First-principles data

| Compound | Case | Method | Remark | Fermi level above the amorphous Si3N4 VBM at which charge states +1 and 0 have equal formation energy [eV] |
|---|---|---|---|---|
| N dangling bond (backed by two Si) near the interface of SiO2 on Si3N4 (model 2) | 1.2 Å from interface 2 on the amorphous Si3N4 side | HSE06 | one site in one model; the glass itself may hold the carrier; this method missed its lab check | 0.11 |